Computed values

Compound	Symmetry	Functional	Result
BaSnTe2	R-3m, No. 166	r²SCAN+rVV10	hole effective mass in the heaviest direction 0.84 m_0; separation ΔE between the top valence band and the next lower band at the hole band edge 0.78 eV; smallest splitting between the lowest and next conduction bands near the conduction band minimum 0.37 eV; closest approach in energy of the top valence band to the next lower band around the VBM 0.62 eV; absolute CBM offset between spin channels 0.00 eV; energy separation between the VBM and the opposite-spin valence band edge 0.00 eV
As2CaNi2	I4/mmm, No. 139	PBE	signed spin polarisation of the current (majority +, minority −) 0.0 %